First-principles data

| compound | case | theory | 200 °C forward rate constant, log10(k/s⁻¹) | 300 °C forward rate constant, log10(k/s⁻¹) | 400 °C forward rate constant, log10(k/s⁻¹) | lg(k$_{rev}$/s⁻¹) at 300 °C, site-normalised, unit coverages |
|---|---|---|---|---|---|---|
| the reaction Rh(acac)(CO)* → Rh(CO)* + acac* on Rh(100) | acac: acetylacetonate | harmonic transition-state theory on RPBE//rev-vdW-DF2 | 3.2 | 4.8 | 6.0 | 7.4 |